{"formula": "Ca2Rh5InGa2", "sg": "P4/mbm", "xc": "DFT-r2SCAN", "4s-projected electron count per Ga site in the occupied bands": 1.2, "mean energy of the filled gallium 4s states measured from the Fermi level [eV]": -7.15, "4p-projected electron count per Ga site in the occupied bands": 2.2, "mean energy of the filled gallium 4p states measured from the Fermi level [eV]": -3.24}
{"formula": "La2Pt15Au2", "sg": "R-3m, rhombohedral", "xc": "DFT-r2SCAN", "5d-projected electron count per Au site in the occupied bands": 9.7, "mean energy of the filled gold 5d states measured from the Fermi level [eV]": -4.14}
{"formula": "AgNpO4", "sg": "P21/c, monoclinic", "xc": "DFT-r2SCAN", "2p-projected electron count per O site in the occupied bands": 4.4, "occupied O 2p band centre relative to the VBM [eV]": -3.50}
{"formula": "Hf2MoAl", "sg": "Fm-3m", "xc": "DFT-r2SCAN", "5d-projected electron count per Hf site in the occupied bands": 3.0, "mean energy of the filled hafnium 5d states measured from the Fermi level [eV]": -1.95, "4d-projected electron count per Mo site in the occupied bands": 5.5, "mean energy of the filled molybdenum 4d states measured from the Fermi level [eV]": -1.54, "3p-projected electron count per Al site in the occupied bands": 2.4, "mean energy of the filled aluminum 3p states measured from the Fermi level [eV]": -2.58}
{"formula": "LaScAu2Ga2", "sg": "P-3m1, trigonal", "xc": "DFT-r2SCAN", "5d-projected electron count per Au site in the occupied bands": 9.5, "mean energy of the filled gold 5d states measured from the Fermi level [eV]": -5.22, "4s-projected electron count per Ga site in the occupied bands": 1.3, "mean energy of the filled gallium 4s states measured from the Fermi level [eV]": -6.63, "4p-projected electron count per Ga site in the occupied bands": 2.6, "mean energy of the filled gallium 4p states measured from the Fermi level [eV]": -2.54}
{"formula": "Pd12AlSn3", "sg": "P4/mmm", "xc": "DFT-r2SCAN", "5p-projected electron count per Sn site in the occupied bands": 2.4, "mean energy of the filled tin 5p states measured from the Fermi level [eV]": -4.19}
{"formula": "Ti2GaAl5", "sg": "Pbam, orthorhombic", "xc": "DFT-r2SCAN", "3d-projected electron count per Ti site in the occupied bands": 3.2, "mean energy of the filled titanium 3d states measured from the Fermi level [eV]": -2.18, "4s-projected electron count per Ga site in the occupied bands": 1.0, "mean energy of the filled gallium 4s states measured from the Fermi level [eV]": -7.39, "4p-projected electron count per Ga site in the occupied bands": 2.3, "mean energy of the filled gallium 4p states measured from the Fermi level [eV]": -4.32}
{"formula": "Rb2(AsF6)Br", "sg": "C2/m, monoclinic", "xc": "DFT-r2SCAN", "4p-projected electron count per Rb site in the occupied bands": 6.0, "occupied Rb 4p band centre relative to the VBM [eV]": -9.18, "4s-projected electron count per As site in the occupied bands": 0.6, "occupied As 4s band centre relative to the VBM [eV]": -11.59, "4p-projected electron count per As site in the occupied bands": 0.9, "occupied As 4p band centre relative to the VBM [eV]": -7.79}
{"formula": "Na2LiInI4", "sg": "Cmcm, orthorhombic", "xc": "r2SCAN+rVV10", "5s-projected electron count per In site in the occupied bands": 2.0, "occupied In 5s band centre relative to the VBM [eV]": -2.53, "5p-projected electron count per In site in the occupied bands": 0.9, "5p-projected electron count per I site in the occupied bands": 5.6, "occupied I 5p band centre relative to the VBM [eV]": -1.63}
{"formula": "CsNaAgI3", "sg": "P21/m", "xc": "r2SCAN+rVV10", "5p-projected electron count per Cs site in the occupied bands": 6.0, "occupied Cs 5p band centre relative to the VBM [eV]": -7.43, "4d-projected electron count per Ag site in the occupied bands": 9.9, "occupied Ag 4d band centre relative to the VBM [eV]": -2.91, "5p-projected electron count per I site in the occupied bands": 5.6, "occupied I 5p band centre relative to the VBM [eV]": -1.19}
{"formula": "LaNi2GaN", "sg": "Cmcm", "xc": "DFT-r2SCAN", "4s-projected electron count per Ga site in the occupied bands": 1.3, "mean energy of the filled gallium 4s states measured from the Fermi level [eV]": -6.93, "4p-projected electron count per Ga site in the occupied bands": 2.2, "mean energy of the filled gallium 4p states measured from the Fermi level [eV]": -2.85, "2p-projected electron count per N site in the occupied bands": 4.0, "mean energy of the filled nitrogen 2p states measured from the Fermi level [eV]": -3.62}
{"formula": "Sc2AgSn4", "sg": "I4/mmm, tetragonal", "xc": "DFT-r2SCAN", "3d-projected electron count per Sc site in the occupied bands": 1.9, "mean energy of the filled scandium 3d states measured from the Fermi level [eV]": -1.96, "4d-projected electron count per Ag site in the occupied bands": 9.8, "mean energy of the filled silver 4d states measured from the Fermi level [eV]": -5.31, "5s-projected electron count per Sn site in the occupied bands": 1.5, "mean energy of the filled tin 5s states measured from the Fermi level [eV]": -7.55}
{"formula": "Mg4RhCu", "sg": "I422, tetragonal", "xc": "DFT-r2SCAN", "4d-projected electron count per Rh site in the occupied bands": 9.0, "mean energy of the filled rhodium 4d states measured from the Fermi level [eV]": -2.23, "3d-projected electron count per Cu site in the occupied bands": 9.8, "mean energy of the filled copper 3d states measured from the Fermi level [eV]": -3.25}
{"formula": "RbK2BiI6", "sg": "R3", "xc": "r2SCAN+rVV10", "4p-projected electron count per Rb site in the occupied bands": 6.0, "occupied Rb 4p band centre relative to the VBM [eV]": -9.67, "3p-projected electron count per K site in the occupied bands": 6.0, "occupied K 3p band centre relative to the VBM [eV]": -12.46, "6s-projected electron count per Bi site in the occupied bands": 2.0, "occupied Bi 6s band centre relative to the VBM [eV]": -9.76}
{"formula": "YAu2Sb", "sg": "I4/mmm, tetragonal", "xc": "DFT-r2SCAN", "5p-projected electron count per Sb site in the occupied bands": 3.5, "mean energy of the filled antimony 5p states measured from the Fermi level [eV]": -3.66}
{"formula": "AgGa2O2(PO4)", "sg": "C2/c, monoclinic", "xc": "DFT-r2SCAN", "3p-projected electron count per P site in the occupied bands": 1.1, "occupied P 3p band centre relative to the VBM [eV]": -6.28, "2p-projected electron count per O site in the occupied bands": 5.0, "occupied O 2p band centre relative to the VBM [eV]": -3.51}
{"formula": "Y4PtTeSe2", "sg": "P2/m, monoclinic", "xc": "r2SCAN+rVV10", "4d-projected electron count per Y site in the occupied bands": 2.1, "mean energy of the filled yttrium 4d states measured from the Fermi level [eV]": -3.07, "5d-projected electron count per Pt site in the occupied bands": 8.9, "mean energy of the filled platinum 5d states measured from the Fermi level [eV]": -3.57, "5s-projected electron count per Te site in the occupied bands": 1.6, "mean energy of the filled tellurium 5s states measured from the Fermi level [eV]": -12.65}
{"formula": "Hf3Zr3AlSb2", "sg": "P-62m, hexagonal", "xc": "DFT-r2SCAN", "5d-projected electron count per Hf site in the occupied bands": 3.1, "mean energy of the filled hafnium 5d states measured from the Fermi level [eV]": -1.70, "4d-projected electron count per Zr site in the occupied bands": 3.1, "mean energy of the filled zirconium 4d states measured from the Fermi level [eV]": -1.66, "3p-projected electron count per Al site in the occupied bands": 2.4, "mean energy of the filled aluminum 3p states measured from the Fermi level [eV]": -2.22}
{"formula": "Pa(BH4)3", "sg": "Fm-3c", "xc": "DFT-r2SCAN", "1s-projected electron count per H site in the occupied bands": 0.9, "occupied H 1s band centre relative to the VBM [eV]": -6.98}
{"formula": "CuC32N8Cl16", "sg": "C2/m", "xc": "r2SCAN+rVV10", "3p-projected electron count per Cl site in the occupied bands": 5.0, "occupied Cl 3p band centre relative to the VBM [eV]": -3.91}
{"formula": "Zn4Se3S", "sg": "R3m, rhombohedral", "xc": "DFT-r2SCAN", "3d-projected electron count per Zn site in the occupied bands": 10, "occupied Zn 3d band centre relative to the VBM [eV]": -6.44, "4p-projected electron count per Se site in the occupied bands": 5.2, "occupied Se 4p band centre relative to the VBM [eV]": -2.50, "3p-projected electron count per S site in the occupied bands": 5.2, "occupied S 3p band centre relative to the VBM [eV]": -2.96}
{"formula": "YScHf2As4", "sg": "P2/m, monoclinic", "xc": "DFT-r2SCAN", "4p-projected electron count per As site in the occupied bands": 3.9, "mean energy of the filled arsenic 4p states measured from the Fermi level [eV]": -3.76}
{"formula": "K3AcU2O9", "sg": "P-3m1, trigonal", "xc": "DFT-r2SCAN", "3p-projected electron count per K site in the occupied bands": 6.0, "occupied K 3p band centre relative to the VBM [eV]": -12.43, "6d-projected electron count per Ac site in the occupied bands": 1.1, "occupied Ac 6d band centre relative to the VBM [eV]": -2.34, "5f-projected electron count per Ac site in the occupied bands": 0.5, "occupied Ac 5f band centre relative to the VBM [eV]": -1.71}
{"formula": "Zr3PtAl3", "sg": "Cmcm, orthorhombic", "xc": "DFT-r2SCAN", "4d-projected electron count per Zr site in the occupied bands": 3.1, "mean energy of the filled zirconium 4d states measured from the Fermi level [eV]": -1.62, "5d-projected electron count per Pt site in the occupied bands": 8.9, "mean energy of the filled platinum 5d states measured from the Fermi level [eV]": -4.19, "3p-projected electron count per Al site in the occupied bands": 2.3, "mean energy of the filled aluminum 3p states measured from the Fermi level [eV]": -2.85}
{"formula": "Cs2Ce2PuSe6", "sg": "C2/m", "xc": "r2SCAN+rVV10", "5f-projected electron count per Pu site in the occupied bands": 5.1, "mean energy of the filled plutonium 5f states measured from the Fermi level [eV]": -1.22, "4p-projected electron count per Se site in the occupied bands": 4.6, "mean energy of the filled selenium 4p states measured from the Fermi level [eV]": -2.18}
{"formula": "Sr2LaPt9", "sg": "R-3m, rhombohedral", "xc": "DFT-r2SCAN", "5d-projected electron count per La site in the occupied bands": 2.0, "mean energy of the filled lanthanum 5d states measured from the Fermi level [eV]": -3.41, "4f-projected electron count per La site in the occupied bands": 0.2, "mean energy of the filled lanthanum 4f states measured from the Fermi level [eV]": -2.31, "5d-projected electron count per Pt site in the occupied bands": 9.1, "mean energy of the filled platinum 5d states measured from the Fermi level [eV]": -3.25}
{"formula": "La2Pt4InAl3", "sg": "P-4m2, tetragonal", "xc": "DFT-r2SCAN", "5d-projected electron count per La site in the occupied bands": 2.0, "mean energy of the filled lanthanum 5d states measured from the Fermi level [eV]": -2.67, "4f-projected electron count per La site in the occupied bands": 0.2, "mean energy of the filled lanthanum 4f states measured from the Fermi level [eV]": -2.11, "5d-projected electron count per Pt site in the occupied bands": 9.0, "mean energy of the filled platinum 5d states measured from the Fermi level [eV]": -3.64}
{"formula": "HfTiCo2Cu2Al2", "sg": "P-4m2, tetragonal", "xc": "DFT-r2SCAN", "5d-projected electron count per Hf site in the occupied bands": 3.4, "mean energy of the filled hafnium 5d states measured from the Fermi level [eV]": -2.87, "3d-projected electron count per Ti site in the occupied bands": 3.0, "mean energy of the filled titanium 3d states measured from the Fermi level [eV]": -2.17, "3d-projected electron count per Co site in the occupied bands": 7.8, "mean energy of the filled cobalt 3d states measured from the Fermi level [eV]": -2.31}
{"formula": "Pd8Sb2Se", "sg": "C2/m, monoclinic", "xc": "DFT-r2SCAN", "4d-projected electron count per Pd site in the occupied bands": 9.4, "mean energy of the filled palladium 4d states measured from the Fermi level [eV]": -2.97, "5s-projected electron count per Sb site in the occupied bands": 1.5, "mean energy of the filled antimony 5s states measured from the Fermi level [eV]": -10.55, "5p-projected electron count per Sb site in the occupied bands": 3.2, "mean energy of the filled antimony 5p states measured from the Fermi level [eV]": -4.65}
{"formula": "Mg8Au6Al", "sg": "R-3, rhombohedral", "xc": "DFT-r2SCAN", "5d-projected electron count per Au site in the occupied bands": 9.8, "mean energy of the filled gold 5d states measured from the Fermi level [eV]": -5.16, "3p-projected electron count per Al site in the occupied bands": 2.9, "mean energy of the filled aluminum 3p states measured from the Fermi level [eV]": -3.44}
{"formula": "Rh2PtGe", "sg": "Cmcm", "xc": "DFT-r2SCAN", "4p-projected electron count per Ge site in the occupied bands": 2.6, "mean energy of the filled germanium 4p states measured from the Fermi level [eV]": -4.90}
{"formula": "CuCr(NH3)4O4", "sg": "C2/c, monoclinic", "xc": "r2SCAN+U+rVV10", "3d-projected electron count per Cu site in the occupied bands": 9.3, "occupied Cu 3d band centre relative to the VBM [eV]": -3.27, "3d-projected electron count per Cr site in the occupied bands": 3.9, "occupied Cr 3d band centre relative to the VBM [eV]": -4.35, "2p-projected electron count per O site in the occupied bands": 4.8, "occupied O 2p band centre relative to the VBM [eV]": -2.86}